Calculated properties

At the PW91 level, a sheet of Mo3WP4Br4 (remark: doubtful) shows an ionization energy of 3.47 eV.
At the HSE06@PBE level, a two-dimensional (2D) nanosheet of NbBiSn2O6 in R3 (thickness of 2 layers) (remark: doubtful) shows an ionization energy of 5.44 eV.
According to DFT (LDA), a (100)-oriented GeSiO4 surface in P-42_1m (6.5-Å-thick slab) has an ionization energy of 8.85 eV.
According to DFT (PBE), a (11-20)-oriented SrBaNF surface in R3m (3.8-Å-thick slab) has an ionization energy of 1.78 eV.